| crystal | symmetry | system | theory | result |
|---|---|---|---|---|
| tetragonal SnPbSe2(100) slab | P4/nmm, #129 | 8.5 Å thick film | HSE06 | calculated E_gap 1.15 eV |
| cubic Al2CuCo | Fm-3m, #225 | Ni_Cu center, site fraction 1/8 | r2SCAN | length of lattice vector a 5.765 Å; doped-site bond distance d_avg, averaged over the 8 nearest neighbours 2.479 Å; relative change in volume per atom -0.568 % |